DFT results

Compound; Symmetry; System; Theory; Result
CaCu3O4; Cmmm; -1% [010] uniaxial strain; r2SCAN; net magnetization 0.12 μB/atom
CB4Cl6O; R3m; -; rVV10; lowest optical phonon frequency at Γ (imaginary shown as negative) 32.56 cm⁻¹